NbMoGaC [P63mc] by r2SCAN → average interband contribution to Im(ε) in the 800–2500 nm range 33
Ni2LaBaGe4 [Amm2] by r2SCAN → average interband contribution to Im(ε) in the 800–2500 nm range 23
ZnIr3Ru2 [P4/mmm] by r2SCAN → average interband contribution to Im(ε) in the 800–2500 nm range 81
NiRuSn4 [I4/mcm] by r2SCAN → average interband contribution to Im(ε) in the 800–2500 nm range 32